Computed values

amorphous In-Ga-Zn-O (In:Ga:Zn = 1:1:2), O atom (bonded to 2 In and 2 Zn; 3.82 Å from the defect) at interstitial H (charge +1; as a hydroxyl; nearest metals Zn at 2.5 Å, Zn at 2.6 Å, Zn at 2.6 Å, Zn at 2.9 Å and Zn at 3.0 Å) | r2SCAN meta-GGA (remark: not checked against measurements; a learned potential made the glass; includes a lasting rearrangement of the glass; without the cell's charged background, about 0.2 eV higher per unit of positive charge; with the core hole its sign may differ) | O 1s binding energy shift in the initial-state approximation, relative to the O mean in the pristine film 0.17 eV | O 1s binding energy shift in the initial-state approximation, relative to the same atom without the defect 0.04 eV
one carbon atom incorporated substitutionally on the tantalum sublattice 0.6 Å beneath the epsilon-TaN(10-11) surface terminated by nitrogen, C relaxes off the site | BEEF-vdW on rescaled rev-vdW-DF2 geometries (remark: the same calculation in rev-vdW-DF2 missed its lab check on pure metals) | E_sub (C from CH4(g) − 2 H2(g), Ta to Ta(s)) 3.46 eV
N-vacancy defect near the interface between Si3N4 and Si(001), 0.1 Å into the Si from interface 1 | HISS (remark: one site in one model; the same calculation in HSE06 missed its lab check) | Et − Ev (+1/0), Si 0.54 eV | Et − Ev (0/-1), Si 1.17 eV
bare Cu(111) versus amorphous Ta2O5 with 4.7 OH per nm², initial uptake of methoxo(methyl)bis(methylcyclopentadienyl)hafnium with no inhibitor, precursor at 10 Pa | transition-state theory on r2SCAN+rVV10 (no better than guessing on published processes) (remark: this method missed its lab check on sticking probabilities; first steps on ideal surfaces, not a film's selectivity; one patch of a glass that a learned potential made; the limits are for a further step that takes 1 s or no time; the slab has a lower form; this approach missed its lab check on selectivity; uptake on Cu(111) may be too high) | lower bound on the orders of magnitude by which uptake is faster on Cu(111) than on Ta2O5 at 150 °C -5.3 | lower bound on the orders of magnitude by which uptake is faster on Cu(111) than on Ta2O5 at 250 °C -5.9 | lower bound on the orders of magnitude by which uptake is faster on Cu(111) than on Ta2O5 at 350 °C -6.1 | upper bound of log_10(r_Cu(111)/r_Ta2O5), r = uptake rate, at 150 °C -0.1 | upper bound of log_10(r_Cu(111)/r_Ta2O5), r = uptake rate, at 250 °C -0.9 | upper bound of log_10(r_Cu(111)/r_Ta2O5), r = uptake rate, at 350 °C -1.8
methylated amorphous SiO2 (a model of SiOCH), with 2.8 Si-CH3 and 1.4 OH per nm², MoCl5 adsorbed on a full inhibitor layer of (dimethylamino)trimethylsilane (bound by SiMe3(NMe2) + H* → SiC3H9* + C2H7N; 0.7 per nm²), 1.45 nm² cell, gas at 10 Pa | transition-state theory on rev-vdW-DF2//r2SCAN+rVV10 (remark: not checked against measurements; one patch of a glass that a learned potential made; the slab may have a lower form; with estimated vibrations) | common logarithm of the fraction of sites occupied by the intact molecule at equilibrium at 400 °C, disregarding reactions -10.0
acid dissociation [BiCl2(H2O)6]⁺ ⇌ [BiCl2(OH)(H2O)2] + 3 H2O + H⁺ in water | LC-ωPBE-D3(BJ)/SMD//B3LYP-D4 with no outer waters and a literature proton hydration energy (remark: the same calculation in ωB97M-V/SMD missed its lab check; the method's mean absolute error on like measurements is 4.1 log units) | −log Ka at 25 °C -2.5
3C-SiC, substitutional Ca impurity at the Si site, charge +1, 3 unpaired electrons, no free-carrier scattering, 1e20 defects/cm³ | HSE06 (partly with r2SCAN force constants) + T-matrix and Boltzmann transport (remark: the same calculation in r2SCAN missed its lab check on dopants that give free carriers; leaves out scattering by the defect's spin or reorientation; from a small supercell, whose images affect the defect strongly) | mode-averaged phonon scattering rate at 2 THz due solely to defect-induced mass disorder 0.012 ns⁻¹ | mode-averaged phonon scattering rate at 3 THz due solely to defect-induced mass disorder 0.071 ns⁻¹ | mode-averaged phonon scattering rate at 4 THz due solely to defect-induced mass disorder 0.27 ns⁻¹ | mode-averaged phonon scattering rate at 6 THz due solely to defect-induced mass disorder 2.3 ns⁻¹ | mode-averaged phonon scattering rate at 8 THz due solely to defect-induced mass disorder 17 ns⁻¹ | mode-averaged phonon scattering rate at 12 THz due solely to defect-induced mass disorder 20 ns⁻¹
vacuum-separated ZrO2 (-111) slab containing 2 cation layers and constructed from the monoclinic structure (space group P21/c), with 4 × (O replaced by 2 F) on each face per 44 Å² cell | r2SCAN+rVV10 (remark: not checked against measurements; it may have no barrier to the lower form; only metastable) | magnitude of the lateral cation–anion polar displacement at the film's mid-thickness 0.020 Å | magnitude of the out-of-plane cation–anion polar displacement at the film center 0.021 Å
e + TaCl3I → I + TaCl3+ + 2e (dissociative ionization, gas phase) | ωB97M-V//ωB97X-D3(BJ) (remark: not checked against measurements) | thermochemical threshold at 0 K 10.43 eV
ZnO, substitutional Ir impurity at the Zn site, charge +3 | r2SCAN meta-GGA | average partial charge from Bader analysis of 3 oxygen atoms 1.9 Å away from the defect center -1.00 e | average partial charge from Bader analysis of 2 oxygen atoms 2.1 Å away from the defect center -1.14 e | average partial charge from Bader analysis of 3 zinc atoms 3.1 Å away from the defect center 1.27 e | average partial charge from Bader analysis of 7 zinc atoms 3.4 Å away from the defect center 1.29 e | Bader charge on a single Zn atom at 5.3 Å from the defect centre 1.23 e
bilayer of MoSSe (S-Mo-Se from the bottom) on WSe2 sliding from AbA BcB to AbA CaC stacking, sites lettered from the bottom, anions in capitals, strained to a common lattice | DFT-LDA (remark: not checked against measurements) | a 3.216 Å | change in the electrostatic potential offset (upper vacuum plateau minus lower) 172.8 mV | switchable P_2D (half the absolute change in vertical dipole per area) 0.765 pC/m | sliding barrier (out of AbA BcB stacking) 26.64 meV per unit cell | sliding barrier per area (out of AbA BcB stacking) 2.974 meV/Å² | interlayer sliding barrier starting from the AbA CaC configuration 14.83 meV per unit cell
an extra Li atom in amorphous SiO2 with one OH group to six Si, charge +1, mean over cells | r2SCAN meta-GGA (remark: the glass is a bond-switching model) | Bader charge of Li at the start of migration 0.92 e | net spin moment at the initial site of the migration path 0 Bohr magnetons | nearest-neighbor distance of Li in the initial state of migration 1.99 Å | strain energy of the amorphous host at the initial state of the hop 0.75 eV
second transition state in the aqueous cleavage of the Si-Ge bond of Si(GeH3)(OH)2-GeH3 (a cluster model of SiGe) by HO2⁻ (keeping its O-O bond), 3 further explicit waters, etchant at 1 mol/L, associative path; at this point: Si-Ge breaks | ωB97M-V/SMD//B3LYP-D4 | Si–Ge(leaving group) Wiberg bond index 0.28 | intrinsic atomic orbital (IAO) charge on the Si center 1.45 e | IAO partial charge of the leaving germanium atom -0.32 e
amorphous InGaZnO4 (cooled at 270 K/ps), O atom (bonded to 3 In and 1 Ga; 3.41 Å from the defect) at an O vacancy (charge +2; the missing O was bonded to 2 In and 1 Ga; nearest metals In at 2.6 Å, In at 2.6 Å, Zn at 2.8 Å, In at 2.9 Å and Ga at 3.1 Å) | r2SCAN meta-GGA (remark: such values missed their lab check; a learned potential made the glass) | ¹⁷O quadrupole coupling constant (C_Q) 1.89 MHz | EFG asymmetry parameter η 0.70
S in place of one Si atom in the top plane of the Si-terminated MnP-type RhSi(011) surface, axes b < a < c | rev-vdW-DF2 | perpendicular height of sulfur measured from the outermost atoms of the clean surface 0.31 Å | S off-centering distance 0.31 Å | closest sulfur–rhodium contact distance 2.45 Å | closest sulfur–silicon contact distance 2.64 Å | AIM atomic charge q_S -0.44 e | largest atomic displacement in the host lattice 0.07 Å
amorphous In-Ga-Zn-O (In:Ga:Zn = 2:1:2), nearest metal to an H on metal at interstitial H (charge -1) | r2SCAN ΔSCF (remark: not checked against measurements; a learned potential made the glass; some sites include a lasting rearrangement of the glass; most sites probably have a lower form) | 1σ width of the Zn 2p core-level shift (CLS) distribution for the 9 sites where that species is Zn 0.38 eV